First-principles data

DD-r2SCAN run on anatase (TiO2), Ni_Ti, total magnetic moment 2 μB for q = +2 and 1 μB for q = +1 (remark: the same atoms are lower as another defect) finished: configuration coordinate displacement ΔQ for the +2/+1 transition = 2.44 amu^½ Å, largest shift in atomic position between the relaxed +2 and +1 charge states = 0.26 Å
HSE06 on r2SCAN geometries run on amorphous In-Zn oxide (In:Zn = 2:1), O atom (bonded to 2 In and 2 Zn; 2.71 Å from the defect) at an O vacancy holding two H (charge 0; as two H on metals; the missing O was bonded to 3 In and 1 Zn; nearest metals In at 2.0 Å, In at 2.1 Å, In at 2.4 Å, Zn at 2.7 Å and In at 3.3 Å) (remark: such values missed their lab check; a learned potential made the glass) finished: ¹⁷O NMR quadrupolar coupling parameter C_Q = -2.26 MHz
harmonic transition-state theory on r2SCAN+rVV10//rev-vdW-DF2 run on the reaction NH3* → NH2* + H* on Al/Cu-terminated θ-CuAl2(101) (remark: the same calculation in rev-vdW-DF2 missed its lab check on barriers) finished: decadic logarithm of the forward rate coefficient in s⁻¹ at 200 °C = 3.5, decadic logarithm of the forward rate coefficient in s⁻¹ at 300 °C = 5.1, decadic logarithm of the forward rate coefficient in s⁻¹ at 400 °C = 6.2, common logarithm of the rate constant of the back reaction in s⁻¹ per site, at 300 °C and unit coverages = 0.1, log10 of the reactive sticking coefficient at 300 °C = -2.2
r2SCAN run on ZnTe, Ge_Zn, total magnetic moment 0 μB for q = +2 and 1 μB for q = +1 (remark: such values missed their lab check) finished: luminescence band width at 0 K for capture of an electron by the defect with charge +2 = 0.17 eV
HSE06 on r2SCAN geometries run on InP (F-43m) with Ca on 3.12% of the In sites (6.1×10²⁰ cm⁻³), periodic array of neutral dopants, at the undoped r2SCAN+rVV10 lattice, no spin-orbit coupling (remark: this method missed its lab check) finished: theoretical change in Eg with doping (host-like valence edge to host-like conduction edge) = 0.046 eV
HSE06 on r2SCAN geometries run on amorphous In-Zn oxide (In:Zn = 1:5), Zn atom (bonded to 4 O; 3.60 Å from the defect) at an O vacancy holding one H (charge -1; as H on metal; the missing O was bonded to 2 In and 1 Zn; nearest metals In at 1.7 Å, Zn at 1.8 Å, In at 2.6 Å, Zn at 2.8 Å and In at 3.0 Å) (remark: such values missed their lab check; a learned potential made the glass; it may ionize in a larger cell; metals trap two of the electrons, and in HSE06 such forms are almost never as stable as charge +1) finished: ⁶⁷Zn quadrupole coupling constant (C_Q) = 17.3 MHz
CCSD(T)//ωB97X-D3(BJ) run on gas-phase reaction WH3Br2 + H2 → WH4Br + HBr (remark: the same calculation in ωB97M-V missed its lab check on transition metals' reaction enthalpies; strong spin-orbit coupling is left out) finished: ΔH_rxn at 298 K = 151.5 kJ mol⁻¹
RPBE on r2SCAN geometries run on tetragonal Nb4N3 [I4/mmm], vacancy-mediated migration of yttrium, occupying the Nb lattice site, associated with a missing Nb atom (remark: not checked against measurements) finished: impurity–vacancy binding energy (positive if attractive) = 0.07 eV
DLPNO-CCSD(T)/CBS//B3LYP-D4 plus ωB97M-V/SMD solvation run on Ge–O bond cleavage in Ge(OH)3-OSiH3 (a cluster model of SiGe oxide) by HF in aqueous solution, 1 further explicit water, etchant at 1 mol/L, associative path (remark: this method missed its lab check; a structure keeps a stray imaginary mode) finished: relative free energy ΔG of the adduct IM1 at 25 °C (separated reactants taken as zero) = 18.9 kJ mol⁻¹
DD-RSH-CAM run on rhombohedral Bi2Te3 [R-3m], interstitial N (remark: a lower state may be missing; this method missed its lab check) finished: most positive thermodynamically stable charge state = 0.00 e, lower limit of the stable charge states = -1 e
r2SCAN on HSE06 geometries run on beta-Ga2O3 [C2/m], Ge on Ga's site next to interstitial O, charge 0, spin 1/2, on the Ga site with 4 O at a mean 1.84 Å, about C1 symmetry, nucleus: O with 1 Ge at 1.80 Å and 2 Ga at 1.92 to 1.94 Å, 2.47 Å from the atom with the most spin (remark: this charge is never the stable one; in a test radical the isotropic part was over 25% off the all-electron value) finished: isotropic part of the ¹⁷O hyperfine tensor = -10.9 MHz, uniaxial hyperfine constant b of the oxygen-17 nucleus (A∥ = a + 2b) = -5.53 MHz
r2SCAN+rVV10 run on Si-rich a-SiN:H with 13 at.% H (Si52N56H16 model), one Ar atom, at one cell's bottleneck, in a ring of 6 Si and 4 N atoms, centred 1.06 Å from the nearest atom of the undisturbed glass, closest contact Ar to H 2.13 Å (remark: the glass is a bond-switching model) finished: hopping distance for the barrier crossing = 3.1 Å, maximum displacement of any glass atom between the initial and final states of the hop = 0.9 Å, hopping barrier for that one jump from its shallower minimum, using coarser settings = 0.60 eV, ΔE‡ for that one hop from the deeper to the shallower site (coarser settings) = 2.22 eV
r2SCAN+rVV10//rev-vdW-DF2 run on the reaction SiH3CH3* → CH3* + SiH3* on Si-terminated NbSi2(10-12) precovered with 16.3 F per nm², 1.53 nm² cell (remark: not checked against measurements; the surface itself rearranges; it may split as it lands; the layer rearranges into a higher form than its reference, and a lower one may exist; the layer has a lower arrangement that the search missed; may include a further rebuilding of the surface) finished: reaction energy E_rxn, non-interacting separate adsorbates = 0.62 eV
optB88-vdW//rev-vdW-DF2 run on conversion of Ru(acac)2(CO)2* to co-adsorbed Ru(acac)(CO)2* and acac* on Ru(10-15) covered beforehand with 5.9 NH per nm², 1.69 nm² cell, acac: acetylacetonate (remark: the same calculation in rev-vdW-DF2 missed its lab check on clean surfaces' barriers; the layer rearranges into a higher form than its reference, and a lower one may exist; the search may have missed a lower arrangement of the layer; the clean surface was searched harder than the layer; DFT didn't follow the whole path; the clean surface's value is doubtful; it binds differently on the clean surface) finished: transition-state energy relative to that on the clean surface, both referenced to the gas phase = 2.50 eV
PBEsol on HSE06 geometries run on α-Al2O3 [R-3c], Mg_Al-C_Al, charge +1, spin 1/2, about C1 symmetry, nucleus: O with 4 Al at 1.87 to 2.02 Å, 2.49 Å from the atom with the most spin finished: isotropic part of the ¹⁷O hyperfine tensor = -12.5 MHz, uniaxial hyperfine constant b of the oxygen-17 nucleus (A∥ = a + 2b) = -24.2 MHz, eQV_zz/h at the ¹⁷O nucleus = 0.82 MHz, net unpaired spin inside the atomic Voronoi polyhedron = 0.148 electrons
r2SCAN + one-dimensional multiphonon theory with HSE06 coupling run on wurtzite GaN [P63mc], B on Ga's site next to Be on Ga's site, net spin 1 μB at charge 0 and 0 μB at charge -1 (remark: the pair isn't bound at some charges; other routes probably dominate; such values missed their lab check badly, and real capture can be far faster) finished: direct multiphonon electron capture cross-section at 300 K, charge state 0 = 4e-22 cm²